crystal & system & theory & remark & C_Q (e²qQ/h) of ¹¹⁵In [MHz] \\
\hline
amorphous InGaZnO4 (cooled at 270 K/ps) & In atom (bonded to 6 O; 3.75 Å from the defect) at an O vacancy (charge 0; the missing O was bonded to 2 In and 1 Ga; nearest metals In at 1.7 Å, In at 1.8 Å, Ga at 2.4 Å, Ga at 3.5 Å and In at 3.7 Å) & LAK on r²SCAN geometries & such values missed their lab check, which had only other elements; a learned potential made the glass; includes a lasting rearrangement of the glass & 202 \\